Simulation summary

Ba₃Ga₄Al₂ (space group C2/m) | r2SCAN | Ba 5d partial density of states at the Fermi level per eV per Ba atom 0.56 | Ga 4s partial density of states at the Fermi level per eV per Ga atom 0.019 | Ga 4p partial density of states at the Fermi level per eV per Ga atom 0.41 | Al 3p partial density of states at the Fermi level per eV per Al atom 0.33
ScMg2Hf (space group P4mm) | r2SCAN | unsigned quadrupole coupling constant (QCC) of Hf 1024 MHz | highest Hf NQR frequency 219 MHz
K₃PrBi₂Se₆ (space group C2/m) | r2SCAN+rVV10 shifted to the HSE06 gap | long-wavelength refractive index 2.71 | optical permittivity ε_opt 7.35 | real part of the complex refractive index at 589 nm 3.04 | long-wavelength birefringence 0.244 | birefringence (λ = 589 nm) 0.384 | threshold energy for direct absorption of 1 per micrometer 2.99 eV
CsBrF₆ (space group R3̄) | r2SCAN | calculated energy gap 4.33 eV
Sc₃Ru₂Zn (space group P4/mmm) | r2SCAN | optical absorption per unit volume of a small spherical particle in water between 400 and 700 nm 16 μm²/μm³ | optical absorption per unit volume of a small spherical particle in water between 700 and 1350 nm 9.0 μm²/μm³
RbCaBr₃ (space group Pnma) | r2SCAN+rVV10 | energy above hull (E_hull) 6 meV atom⁻¹ | E_coh 3.71 eV/atom | D_calc 3.55 g/cm³
Na2UNp2Se6 (space group C2/m) | r2SCAN+rVV10 | valence band effective density of states N_v at 300 K 2.9e+19 cm⁻³ | energy offset ΔE to the next same-spin valence band 0.42 eV | absolute energy difference between the majority- and minority-spin VBMs 1.73 eV
Ca₄AgAl₃ (space group Pmm2) | r2SCAN | C11 33.0 GPa | C12 29.7 GPa | C13 27.1 GPa | C22 79.0 GPa | C23 25.2 GPa | C33 64.8 GPa